Calculated properties

formula, symmetry, system, method, remark, result
"reaction Hf(OH)3-OHf(OH)3 + HO2⁻ (aq, Hf-O cleavage, anion O-O bond kept, HfO2 cluster model)", -, "3 additional explicit water molecules, 1 M etchant, pathway in which the metal first binds the incoming group", r2SCAN-D4/SMD//B3LYP-D4, "this method missed its lab check; in ωB97M-V/SMD it lies below a neighboring minimum, so is no barrier from that side; includes the metal's uptake of water; the metal may hold too few waters; forms with a further bridge, which can be much lower, were left out", Gibbs free energy change at 25 °C from the isolated reactants to the third transition state (transfer of hydrogen) -155.0 kJ mol⁻¹
shorted MIM capacitor with a wurtzite Al0.67Sc0.33N(0001) dielectric and Mo(110) electrodes, -, "8 cation planes thick, ordered alloy with zigzag chains of the rarer cation, bcc Mo strained to fit the film, abrupt single-domain model, with W in place of the metal of the electrode's first plane at its top interface", LDA on r2SCAN+rVV10 geometries, "not checked against measurements; such voltages were far off in lab checks, mostly with the wrong sign", built-in bias from the top-minus-bottom electron barrier difference at zero electric displacement -0.01 V
the reaction HCOOH* → HCO* + OH* on Mo(110) precovered with 10.7 O per nm², -, 1.12 nm² cell, rev-vdW-DF2, "this method missed its lab check on clean surfaces' barriers; the layer rearranges into a lower form than its reference; the layer has a lower arrangement that the search missed; the barrier may be far too high, as the path may not begin at the reactant's lowest pose; counts from the reactant's rearranged layer; the top may be too high, as its layer is in a higher form than the reactant's", activation energy (Ea) relative to the adsorbed reactant state 0.46 eV
monoclinic hafnium dioxide, P2_1/c, "N-Li pair (N_O–Li_i), charge -1, spin 1/2, on the O site with 4 Hf at a mean 2.20 Å, about C1 symmetry, nucleus: Hf with 7 O at 2.11 to 2.26 Å and 1 Li at 2.80 Å, with the most spin", DD-PBE0 on HSE06 geometries, this charge is never the stable one, spin density integrated over the atom's Voronoi cell 0.226 electrons
bare Ni(111) substrate, -, "ordered monolayer of the amine C4H11N (R-NH2 → RNH2*, R = butyl), areal density 3.85 nm⁻², 1-molecule supercell", optB88-vdW on rev-vdW-DF2 geometries, this kind of calculation missed its lab check; such changes were mostly too negative; noisy by about 0.05 eV, change in work function after coating (Δφ) -2.77 eV
"amorphous Si2N2O surface bearing 1.7 NH2, 3.4 OH and 3.4 NH nm⁻²", -, "C atom (bonded to 2 H and 2 C; one of 2 alike) of intact adsorbed butanal, coverage 0.85 × 10¹⁴ cm⁻²", HSE06 ΔSCF on r2SCAN+rVV10 geometries, "not checked against measurements; one small patch, and a learned potential made the glass; the surface is metastable, as it has a lower form", "core-level C 1s binding-energy shift (relative to C bonded to 2 H and 2 C in gaseous butanal, a mean over 2 such atoms) -0.92 eV"
amorphous In2O3, -, "O atom (bonded to 4 In; 3.48 Å from the defect) at interstitial H (charge -1; as a hydroxyl; nearest metals In at 2.5 Å, In at 2.7 Å, In at 2.9 Å, In at 2.9 Å and In at 3.1 Å)", r2SCAN meta-GGA, "not checked against measurements; a learned potential made the glass; the structure isn't a minimum in HSE06; it may ionize in a larger cell; metals trap two of the electrons, and in HSE06 such forms are almost never as stable as charge +1; without the cell's charged background, about 0.2 eV higher per unit of positive charge; with the core hole its sign may differ", initial-state ΔBE(O 1s) vs. the O mean in the defect-free film -0.60 eV; initial-state O 1s core-level binding energy shift relative to the same atom in the defect-free structure -0.50 eV
dysprosium-doped wurtzite AlN (25% of cation sites), -, "cell relaxed to zero stress, single Al36Dy12N48 SQS, all units switched together via the layered hexagonal phase", GGA-PBEsol, not checked against measurements, switching barrier Eb 204.7 meV per formula unit; total energy change on polarization reversal with the dopant configuration frozen 9.7 meV per formula unit; Ps = ΔP/2 along the c axis 112.7 μC/cm2
wolfram, Im-3m, "[1-11]-oriented step edge on the (110) face, 1 ML high, unreconstructed", LDA on rescaled PBEsol geometries, not checked against measurements; not resolved from the numerical error, A in the step energy per length β(w) = β0 + A/w² (w = terrace width) -97 meV Å
Ge-doped tetragonal Hf0.25Zr0.75O2 (P42/nmc) with 3.12% of the cation sites substituted, -, "fully relaxed, single Zr24Hf7GeO64 SQS", HSE06 on r2SCAN+rVV10 geometries, not checked against measurements, theoretical electronic band gap (counting any defect levels) 5.8 eV
orthorhombic Hf0.5Zr0.5O2 between TiN(111) electrodes with 5.6 more O per nm², -, added O atom (bonded to 2 Ti at 2.01 to 2.20 Å and 2 Zr at 2.18 to 2.28 Å; 1.5 Å into the orthorhombic Hf0.5Zr0.5O2 from the electrode's outer plane that the polarization points away from) at interstitial O (1.5 Å into the orthorhombic Hf0.5Zr0.5O2 from the electrode's outer plane that the polarization points away from) in a stack, r2SCAN ΔSCF, atoms' shifts narrowly missed their lab check; one small model of the interface; the oxide has a head-to-head domain wall; includes a wider rearrangement of the stack; atoms move off their sites; the shift's zero is unsure by a few tenths of an eV, O 1s core-level binding-energy shift relative to the mean line 3 to 5.5 Å from the metal in the defect-free orthorhombic Hf0.5Zr0.5O2 -1.26 eV
antipolar orthorhombic (Pbca) Hf0.5Zr0.5O2, -, "clamped to the polar phase's (101) plane at -1% biaxial strain, in its own lowest orientation, one quasi-random Hf16Zr16O64 cell", HSE06 on r2SCAN+rVV10 geometries, not checked against measurements, film energy relative to the polar orthorhombic phase (Pca2_1) film -15.6 meV per formula unit
interstitial N2 in amorphous Ga-Zn-O (Ga:Zn = 1:5), -, mean over near-void sites, r2SCAN + transition-state theory, a learned potential made the glass; not checked against measurements; a lower hop is often missed; one hop doesn't show how mobile it is, "log10 of the lowest-barrier hop rate per second for N2 migration, charge 0, at 100 °C -7.0; log10 of the lowest-barrier hop rate per second for N2 migration, charge 0, at 250 °C -1.3; log10 of the lowest-barrier hop rate per second for N2 migration, charge 0, at 400 °C 1.9"
amorphous In-Ga-Zn-O (In:Ga:Zn = 1:1:2), -, "O atom (bonded to 1 Ga and 2 Zn; 3.22 Å from the defect) at an O vacancy (charge +2; the missing O was bonded to 1 Ga and 3 Zn; nearest metals Zn at 2.2 Å, Zn at 2.3 Å, Zn at 2.3 Å, Ga at 2.7 Å and Zn at 3.2 Å)", LAK on r2SCAN geometries, such values missed their lab check; a learned potential made the glass, ¹⁷O quadrupole coupling constant (C_Q) 4.32 MHz
SiH2Cl2 adsorbed on Si-terminated C54-TiSi2(111) precovered with 3.9 (Cp) per nm², -, in-plane cell area 1.82 nm², rev-vdW-DF2, the layer has a lower arrangement that the search missed, sum of net atomic Bader charges over the adsorbate 0.00 e; adsorption-induced work function change -0.02 eV; maximum harmonic vibrational wavenumber of the adsorbate 2224 cm^-1
gallium(III) nitride, -, "As-N pair (As_N–N_i), spin state with total moment 0 μB for defect charge +3 and 1 μB for defect charge +2", HSE06 hybrid DFT, it has rearranged away from the named sites; one charge is never the lowest (negative U); one vibration describes it poorly; from an extrapolated curve; such values missed their lab check, Huang–Rhys factor S for relaxation in charge state +2 from the geometry of charge state +3 100
α-aluminium oxide, -, "Re at the Al position, spin state with total moment 1 μB for defect charge +3 and 2 μB for defect charge +2", DD-r2SCAN, "the carrier changes its orbital on the way; from an extrapolated curve; such barriers missed their lab check, and real ones can be far lower", "height of the crossing point above the initial-state minimum in the configuration coordinate diagram, hole capture at q = +2 0.08 eV"
alpha-gallia, R-3c, "Cu interstitial defect, net charge +1 e", HSE06 hybrid DFT, "rough, as an atom is too loosely held to be harmonic", force constant k of the Cu–O stretch (6 nearest O atoms) 3.3 eV/Å²; force constant k of the Cu–Ga stretch (2 nearest Ga atoms) 7.8 eV/Å²
"hydroxylated monoclinic ZrO2(-111), with 4.5 bridging OH per nm²", -, "reaction O-AlEt2* + H2O → O-AlEt(OH)* + C2H6 (co-reactant's ligand exchange; following O-H* + AlEt3 → O-AlEt2* + C2H6; the grafted Al is bonded to two O of the surface), 1.33 nm² cell", rev-vdW-DF2//r2SCAN+rVV10, not checked against measurements, pre-reaction adsorption energy (negative = energetically favorable) -1.27 eV; reaction energy from separated reactants to separated products at the most favorable site found -2.22 eV
bare Au(111) substrate, -, "ordered monolayer of the alkyne C12H5F17 (R-C≡CH → RCC* + ½ H2, R = 1H,1H,2H,2H-perfluorodecyl), areal density 3.43 nm⁻², 1-molecule supercell", rev-vdW-DF2, this kind of calculation missed its lab check; without the herringbone reconstruction, "SAM thickness (uncoated surface's top atom to molecules' top atom, H atoms excluded) 13.7 Å"
C-type yttrium(III) oxide, -, "Al-vacancy pair (Al_Y–V_O), charge -2, C1 symmetry, local vibrational mode: the highest of 2, mainly a stretch of O-Al", PBEsol at r2SCAN's lattice, "its lab check passed, but had no case like this; may lie within the host's longitudinal optical band", harmonic wavenumber 618 cm^-1
β-Si3N4(0001) functionalized with NH2 at 6.0/nm² and NH at 6.0/nm², -, "band of the symmetric N-H stretch of hydrogen-bonded NH2 bonded to Si (mixed with the N-H stretch of weakly hydrogen-bonded NH bonded to two Si; one mode per cell) at the reacting site after the step N-H* + N-Hf(NH2)3* → (N)2Hf(NH2)2* + NH3 (earlier: HfCl4 binds at N-H and loses Cl as HCl, then NH3 replaces the grafted group's Cl with NH2, releasing HCl (three times)), in-plane cell area of 1.5 nm²", GGA-PBEsol, not checked against measurements; the product may have lower forms, out-of-plane IR intensity per cell 2.6 km/mol
4H-SiC, P63mc, "Cl on C's site next to N on C's site, 4H polytype, charge -1, spin 1/2, on the hexagonal site of C and the hexagonal site of C, about C1 symmetry, nucleus: Si with 3 C at 1.83 to 1.84 Å and 1 Cl at 2.43 Å, with the most spin", DD-PBE0 on HSE06 geometries, -, spin density integrated over the atom's Voronoi cell 0.287 electrons
amorphous gallium zinc oxide with an atomic Ga:Zn ratio of 1:1, -, "O atom (bonded to 2 Ga and 1 Zn; to 2 Ga and 2 Zn without the defect; 3.60 Å from the defect) at interstitial H (charge +1; as a hydroxyl; nearest metals Zn at 2.4 Å, Zn at 2.4 Å, Zn at 2.6 Å, Ga at 2.7 Å and Zn at 2.7 Å)", r2SCAN meta-GGA, "not checked against measurements; a learned potential made the glass; includes a lasting rearrangement of the glass; without the cell's charged background, about 0.2 eV higher per unit of positive charge; with the core hole its sign may differ", initial-state ΔBE(O 1s) vs. the O mean in the defect-free film -0.22 eV; initial-state O 1s core-level binding energy shift relative to the same atom in the defect-free structure -0.24 eV